First-principles data

According to harmonic transition-state theory on rev-vdW-DF2, the reaction MoCp(CO)* → Mo(Cp)* + CO* on Mo(111) (remark: this method missed its lab check on barriers) has a log10 of the forward rate constant in s⁻¹ (200 °C) of 11.6, a log10 of the forward rate constant in s⁻¹ (300 °C) of 11.9, a log10 of the forward rate constant in s⁻¹ (400 °C) of 12.1 and a log10 of the backward rate constant in s⁻¹ (300 °C, per site at unit coverages) of 6.8.
At the harmonic transition-state theory on optB88-vdW//rev-vdW-DF2 level, the dissociation of adsorbed HCOOH into adsorbed HCOO and H on Ru(0001) with 1.3 preadsorbed ethylbenzene molecules per nm² (1.59 nm² cell, PhEt: ethylbenzene) (remark: the same calculation in rev-vdW-DF2 missed its lab check on clean surfaces' barriers) shows a log10 of the forward rate constant in s⁻¹ (200 °C) of 12.2, a log10 of the forward rate constant in s⁻¹ (300 °C) of 12.3, a log10 of the forward rate constant in s⁻¹ (400 °C) of 12.4 and a log10 of the backward rate constant in s⁻¹ (300 °C, per site at unit coverages) of 1.5.
At the harmonic transition-state theory on optB88-vdW//rev-vdW-DF2 level, the surface reaction O3_ads → O2_ads + O_ads on Ir(111) with 5.8 × 10¹⁴ cm⁻² of preadsorbed O (in-plane cell area 1.03 nm²) (remark: the same calculation in rev-vdW-DF2 missed its lab check on clean surfaces' barriers; an adsorbed state may be short-lived; it may split as it lands; no saddle was found on the path) shows a log10 of the forward rate constant in s⁻¹ (200 °C) of 13.0, a log10 of the forward rate constant in s⁻¹ (300 °C) of 13.1 and a log10 of the forward rate constant in s⁻¹ (400 °C) of 13.1.
According to harmonic transition-state theory on RPBE//rev-vdW-DF2, the reaction Al(CH3)2Cl* → Al(CH3)Cl* + CH3* on Al-terminated θ-CuAl2(001) precovered with 15.7 Al per nm² (1.46 nm² cell) (remark: may be too fast, as any rise to the separated fragments isn't counted) has a log10 of the forward rate constant in s⁻¹ (200 °C) of 12.2, a log10 of the forward rate constant in s⁻¹ (300 °C) of 12.3, a log10 of the forward rate constant in s⁻¹ (400 °C) of 12.3 and a log10 of the reaction probability per collision from the gas (300 °C) of -2.7.
According to harmonic transition-state theory on r²SCAN+rVV10//rev-vdW-DF2, the reaction Me-amd* → CH3NC(CH3)NCH2* + H* on Ni/Si-terminated NiSi(111) (Me-amd: N,N'-dimethylacetamidinate) (remark: the same calculation in rev-vdW-DF2 missed its lab check on barriers) has a log10 of the forward rate constant in s⁻¹ (200 °C) of -0.8, a log10 of the forward rate constant in s⁻¹ (300 °C) of 1.6, a log10 of the forward rate constant in s⁻¹ (400 °C) of 3.3 and a log10 of the backward rate constant in s⁻¹ (300 °C, per site at unit coverages) of -0.5.
At the harmonic transition-state theory on RPBE//rev-vdW-DF2 level, hydrogen transfer to the surface (SiH3Cl* → SiH2Cl* + H*) on tetragonal MoSi2(112) with Si termination and an initial Si adatom density of 16.9 nm⁻² (in-plane cell area 1.24 nm²) (remark: the surface itself rearranges; the layer rearranges into a lower form than its reference; the layer has a lower arrangement that the search missed; counts from the reactant's rearranged layer; the reactant is unbound in this method, so this means little) shows a log10 of the forward rate constant in s⁻¹ (200 °C) of 7.5, a log10 of the forward rate constant in s⁻¹ (300 °C) of 8.2 and a log10 of the forward rate constant in s⁻¹ (400 °C) of 8.8.
According to harmonic transition-state theory on r²SCAN+rVV10//rev-vdW-DF2, the reaction SiF2I2* → SiF2I* + I* on Ni-terminated δ-Ni2Si(100) (axes b < a < c) (remark: the same calculation in rev-vdW-DF2 missed its lab check on barriers) has a log10 of the forward rate constant in s⁻¹ (200 °C) of 9.8, a log10 of the forward rate constant in s⁻¹ (300 °C) of 10.3, a log10 of the forward rate constant in s⁻¹ (400 °C) of 10.6 and a log10 of the reaction probability per collision from the gas (300 °C) of 0.0.
According to harmonic transition-state theory on RPBE//rev-vdW-DF2, AlH(CH3)2Cl* decomposition to AlH(CH3)Cl* + CH3* on an Al-terminated γ-TiAl(110) slab (remark: a bond is so stretched that an adsorbate may be little more than its pieces; a lower path, on which other bonds change too, may exist; further bonds break past the saddle) has a log10 of the forward rate constant in s⁻¹ (200 °C) of 9.3, a log10 of the forward rate constant in s⁻¹ (300 °C) of 9.9 and a log10 of the forward rate constant in s⁻¹ (400 °C) of 10.3.
At the harmonic transition-state theory on rev-vdW-DF2 level, the H-elimination step cyclo[CH(O)CH2CH2CHCHCH]* → cyclo[CH(O)CH2CHCHCHCH]* + H* on an Rh(111) slab (remark: this method missed its lab check on barriers) shows a log10 of the forward rate constant in s⁻¹ (200 °C) of 8.8, a log10 of the forward rate constant in s⁻¹ (300 °C) of 9.5, a log10 of the forward rate constant in s⁻¹ (400 °C) of 10.0 and a log10 of the backward rate constant in s⁻¹ (300 °C, per site at unit coverages) of 7.3.
At the harmonic transition-state theory on rev-vdW-DF2 level, the reaction Ti(NH2)Cl2* → Ti(NH)Cl2* + H* on N/Ti-terminated TiN(100) (remark: this method missed its lab check on barriers) shows a log10 of the forward rate constant in s⁻¹ (200 °C) of 3.9, a log10 of the forward rate constant in s⁻¹ (300 °C) of 5.4, a log10 of the forward rate constant in s⁻¹ (400 °C) of 6.5 and a log10 of the backward rate constant in s⁻¹ (300 °C, per site at unit coverages) of 7.7.
According to harmonic transition-state theory on rev-vdW-DF2, the reaction TaCp(CO)* → Ta(CO)* + (Cp)* on Si-terminated TaSi2(10-12) (remark: this method missed its lab check on barriers; the surface itself rearranges; the barrier may be too low, as DFT didn't follow the whole path; a much lower path may exist; DFT didn't follow the whole path) has a log10 of the forward rate constant in s⁻¹ (200 °C) of -23.4, a log10 of the forward rate constant in s⁻¹ (300 °C) of -16.9, a log10 of the forward rate constant in s⁻¹ (400 °C) of -12.4 and a log10 of the backward rate constant in s⁻¹ (300 °C, per site at unit coverages) of -4.7.
According to harmonic transition-state theory on rev-vdW-DF2, CHCHCHC* → CHCHCC* + H* on the Al-terminated Al3Ti(110) surface (remark: this method missed its lab check on barriers) has a log10 of the forward rate constant in s⁻¹ (200 °C) of 4.5, a log10 of the forward rate constant in s⁻¹ (300 °C) of 6.1, a log10 of the forward rate constant in s⁻¹ (400 °C) of 7.2 and a log10 of the backward rate constant in s⁻¹ (300 °C, per site at unit coverages) of 10.1.
According to harmonic transition-state theory on rev-vdW-DF2, the surface reaction SiCH2CHCH2* → CH2CHCH2* + Si* on the Si-terminated CoSi2(111) surface (remark: this method missed its lab check on barriers) has a log10 of the forward rate constant in s⁻¹ (200 °C) of 7.0, a log10 of the forward rate constant in s⁻¹ (300 °C) of 8.0, a log10 of the forward rate constant in s⁻¹ (400 °C) of 8.6 and a log10 of the backward rate constant in s⁻¹ (300 °C, per site at unit coverages) of 9.8.
According to harmonic transition-state theory on optB88-vdW//rev-vdW-DF2, the Al(C2H5)3I* + TaI4* → Al(C2H5)2I* + Ta(C2H5)I4* step on the (110) surface of Al3Ta with Al termination (remark: the same calculation in rev-vdW-DF2 missed its lab check on barriers) has a log10 of the forward rate constant in s⁻¹ (200 °C, per site at unit coverages) of -4.5, a log10 of the forward rate constant in s⁻¹ (300 °C, per site at unit coverages) of -1.7, a log10 of the forward rate constant in s⁻¹ (400 °C, per site at unit coverages) of 0.3 and a log10 of the backward rate constant in s⁻¹ (300 °C, per site at unit coverages) of 4.7.
At the harmonic transition-state theory on optB88-vdW//rev-vdW-DF2 level, the decomposition of surface-bound SiHN(CH3)2 to surface-bound N(CH3)2 and SiH on silicon-terminated NbSi2(10-12) (remark: the same calculation in rev-vdW-DF2 missed its lab check on barriers; the barrier may be too low, as DFT didn't follow the whole path) shows a log10 of the forward rate constant in s⁻¹ (200 °C) of 10.3, a log10 of the forward rate constant in s⁻¹ (300 °C) of 10.8, a log10 of the forward rate constant in s⁻¹ (400 °C) of 11.1 and a log10 of the backward rate constant in s⁻¹ (300 °C, per site at unit coverages) of 7.1.
According to harmonic transition-state theory on optB88-vdW//rev-vdW-DF2, the reaction SiBrCH3* → SiCH3* + Br* on Si-terminated C54-TiSi2(111) (remark: the same calculation in rev-vdW-DF2 missed its lab check on barriers) has a log10 of the forward rate constant in s⁻¹ (200 °C) of 9.0, a log10 of the forward rate constant in s⁻¹ (300 °C) of 9.7, a log10 of the forward rate constant in s⁻¹ (400 °C) of 10.2 and a log10 of the backward rate constant in s⁻¹ (300 °C, per site at unit coverages) of 10.0.
At the harmonic transition-state theory on optB88-vdW//rev-vdW-DF2 level, SiBrI2* → SiI2* + Br* on the Si-terminated Mo3Si(110) surface (remark: the same calculation in rev-vdW-DF2 missed its lab check on barriers) shows a log10 of the forward rate constant in s⁻¹ (200 °C) of 8.5, a log10 of the forward rate constant in s⁻¹ (300 °C) of 9.3, a log10 of the forward rate constant in s⁻¹ (400 °C) of 9.8 and a log10 of the backward rate constant in s⁻¹ (300 °C, per site at unit coverages) of 9.4.
According to harmonic transition-state theory on RPBE//rev-vdW-DF2, the decomposition of surface-bound CH4 to surface-bound CH3 and hydrogen adatom on Cu(111) has a log10 of the forward rate constant in s⁻¹ (200 °C) of -7.0, a log10 of the forward rate constant in s⁻¹ (300 °C) of -3.9, a log10 of the forward rate constant in s⁻¹ (400 °C) of -1.7, a log10 of the backward rate constant in s⁻¹ (300 °C, per site at unit coverages) of 8.0 and a log10 of the reaction probability per collision from the gas (300 °C) of -17.3.
According to harmonic transition-state theory on optB88-vdW//rev-vdW-DF2, the reaction Al(N(CH3)2)(EtCp)* → Al(N(CH3)2)* + (EtCp)* on Al/Ni-terminated NiAl(110) (remark: the same calculation in rev-vdW-DF2 missed its lab check on barriers; no saddle, as the path falls straight to the products) has a log10 of the forward rate constant in s⁻¹ (200 °C) of 0.3, a log10 of the forward rate constant in s⁻¹ (300 °C) of 2.6, a log10 of the forward rate constant in s⁻¹ (400 °C) of 4.2 and a log10 of the backward rate constant in s⁻¹ (300 °C, per site at unit coverages) of 9.2.
According to harmonic transition-state theory on optB88-vdW//rev-vdW-DF2, SiBrCH3* dissociation to SiCH3* + Br* over Si-terminated TiSi(210) (lattice constants b < c < a) (remark: the same calculation in rev-vdW-DF2 missed its lab check on barriers) has a log10 of the forward rate constant in s⁻¹ (200 °C) of 10.5, a log10 of the forward rate constant in s⁻¹ (300 °C) of 10.8, a log10 of the forward rate constant in s⁻¹ (400 °C) of 11.0 and a log10 of the backward rate constant in s⁻¹ (300 °C, per site at unit coverages) of 12.1.
According to harmonic transition-state theory on r²SCAN+rVV10//rev-vdW-DF2, Al(C2H5)2* → Al(C2H5)* + C2H5* on Al/Ir-terminated IrAl(110) (remark: the same calculation in rev-vdW-DF2 missed its lab check on barriers) has a log10 of the forward rate constant in s⁻¹ (200 °C) of 8.4, a log10 of the forward rate constant in s⁻¹ (300 °C) of 9.2, a log10 of the forward rate constant in s⁻¹ (400 °C) of 9.8 and a log10 of the backward rate constant in s⁻¹ (300 °C, per site at unit coverages) of 5.4.
According to harmonic transition-state theory on optB88-vdW//rev-vdW-DF2, the reaction SiHCH3* → CH3* + SiH* on W(110) (remark: the same calculation in rev-vdW-DF2 missed its lab check on barriers) has a log10 of the forward rate constant in s⁻¹ (200 °C) of 1.1, a log10 of the forward rate constant in s⁻¹ (300 °C) of 3.0, a log10 of the forward rate constant in s⁻¹ (400 °C) of 4.4 and a log10 of the backward rate constant in s⁻¹ (300 °C, per site at unit coverages) of 3.5.
According to harmonic transition-state theory on r²SCAN+rVV10//rev-vdW-DF2, the decomposition of surface-bound Al(C2H5)Cl2 to surface-bound AlCl2 and C2H5 on aluminum-terminated RuAl(100) (remark: the same calculation in rev-vdW-DF2 missed its lab check on barriers) has a log10 of the forward rate constant in s⁻¹ (200 °C) of -1.1, a log10 of the forward rate constant in s⁻¹ (300 °C) of 1.3, a log10 of the forward rate constant in s⁻¹ (400 °C) of 2.9, a log10 of the backward rate constant in s⁻¹ (300 °C, per site at unit coverages) of 7.6 and a log10 of the reaction probability per collision from the gas (300 °C) of 0.0.
According to harmonic transition-state theory on rev-vdW-DF2, the NH3(a) + Cl(a) → NH2(a) + HCl(a) step on a β-Mo2N(001) slab with both Mo and N in the terminating layer (remark: this method missed its lab check on barriers; the program warned about an electronic state) has a log10 of the forward rate constant in s⁻¹ (200 °C, per site at unit coverages) of -5.1, a log10 of the forward rate constant in s⁻¹ (300 °C, per site at unit coverages) of -2.1 and a log10 of the forward rate constant in s⁻¹ (400 °C, per site at unit coverages) of -0.1.